Calculated properties

Cs2Pb2AsP (R3m); r2SCAN+rVV10; hole effective mass (harmonic mean over directions) 0.451 m₀
FeNb2S6 (Cm), -0.8% uniaxial strain along [010]; DFT (LDA) (remark: doubtful); hole effective mass (harmonic mean over directions) 2.395 m₀
Na2SnCl6 (Fm-3m); DFT (r2SCAN) (remark: doubtful); hole effective mass (harmonic mean over directions) 1.358 m₀
Pb2TiSnO6 (Pmm2); DFT (PBEsol); hole effective mass (harmonic mean over directions) 0.561 m₀
Sr3MgFe2O9 (P3m1); DFT (r2SCAN); hole effective mass (harmonic mean over directions) 1.301 m₀; maximum site-projected spin moment 2.467 Bohr magnetons
GeBi2Te4 (R-3m), +2% (10-10) biaxial strain; r2SCAN+rVV10; hole effective mass (harmonic mean over directions) 0.304 m₀; E_strain 4.584 meV per atom; half-trace of the in-plane stress tensor (compression negative) 1.077 GPa
scheelite-type calcium molybdate; hybrid DFT (HSE06) (remark: doubtful); hole effective mass (harmonic mean over directions) 2.029 m₀
Ga2Si2S5O (Cm); DFT (PBEsol) (remark: doubtful); hole effective mass (harmonic mean over directions) 0.760 m₀
BAl4P4As (I-4); DFT (PBEsol); hole effective mass (harmonic mean over directions) 0.318 m₀; Voigt–Reuss–Hill shear modulus 54.11 GPa; Young's modulus E in the Hill approximation 136.4 GPa; elastic stiffness constant C11 154.2 GPa; elastic stiffness constant C12 58.32 GPa
AlVO4 (aluminum vanadate) (Cmcm); DFT (PBEsol); hole effective mass (harmonic mean over directions) 1.871 m₀
FeGa3 (iron trigallide) (P42/mnm), under uniaxial strain of +1.5% in the [100] direction, other dimensions fixed; DFT (r2SCAN); hole effective mass (harmonic mean over directions) 1.380 m₀; E_strain 2.203 meV per atom; uniaxial stress σ (positive in tension) 3.217 GPa
ScInO3 (Pmn21); DFT (PBEsol) (remark: doubtful); hole effective mass (harmonic mean over directions) 2.575 m₀
LiNb13O33 (C2/m), applied [100]–[010] shear of +1.5%; BEEF-vdW (remark: doubtful: the cells may differ in a second way, such as a distortion that only some of them made, so their differences needn't come from the stated change); hole effective mass (harmonic mean over directions) 8.089 m₀
BaCaBiBr (R-3m), -4.5% uniaxial strain along [1-100]; LDA (VWN); hole effective mass (harmonic mean over directions) 1.092 m₀
Na2CdSnCl6 (R3); DFT (PBEsol); hole effective mass (harmonic mean over directions) 1.472 m₀
C2H12Ga2N2 (P21/c), applied [001]–[010] shear of +1.5%; rVV10 (remark: doubtful); hole effective mass (harmonic mean over directions) 3.418 m₀
RbYBiH (R3m); MS2 (remark: doubtful); hole effective mass (harmonic mean over directions) 1.473 m₀
ordered SrZr0.5Ti0.5O3 (C2/m); hybrid DFT (HSE06) (remark: doubtful); hole effective mass (harmonic mean over directions) 1.801 m₀
MgSc2ZrO6 (R3); SCAN (remark: doubtful); hole effective mass (harmonic mean over directions) 2.921 m₀
CB4Cl6O (R3m); r2SCAN+D4 (remark: doubtful); hole effective mass (harmonic mean over directions) 6.217 m₀
β-krypton difluoride, pressurized to 1 GPa; r2SCAN+D3(BJ); hole effective mass (harmonic mean over directions) 1.947 m₀
GaBiTa2O8 (Cm), on the lattice of InGaTa2O8; DFT (PBEsol); hole effective mass (harmonic mean over directions) 3.134 m₀
CaIrO3-type alumina, pressurized to 6 GPa; DFT (r2SCAN); hole effective mass (harmonic mean over directions) 1.070 m₀
InVO4 (indium vanadate) (I41/a), applied [100]–[001] shear of +1.5%; GLLB-SC (remark: doubtful); hole effective mass (harmonic mean over directions) 2.252 m₀
SrTa2O6 (strontium metatantalate) (P-31m); GLLB-SC; hole effective mass (harmonic mean over directions) 1.472 m₀
HgCd3Se2Te2 (R3m); AK13; hole effective mass (harmonic mean over directions) 0.285 m₀
GeO2 (germanium dioxide) (C2/m); DFT (r2SCAN) (remark: doubtful); hole effective mass (harmonic mean over directions) 3.625 m₀
LaH2I (R-3m); r2SCAN+rVV10; hole effective mass (harmonic mean over directions) 1.400 m₀
MgCd2Te3 (Cc), uniaxially strained by +1% along [010]; DFT (LDA); hole effective mass (harmonic mean over directions) 0.225 m₀
K2PbZn2S4 (C2/m); DFT (PBEsol); hole effective mass (harmonic mean over directions) 1.042 m₀
ordered Cd0.75Hg0.25Te (Pmm2); DFT (r2SCAN); hole effective mass (harmonic mean over directions) 0.144 m₀
Cs2PbF6 (Fm-3m), on the lattice of Cs2SnF6; hybrid DFT (HSE06) (remark: doubtful); hole effective mass (harmonic mean over directions) 5.672 m₀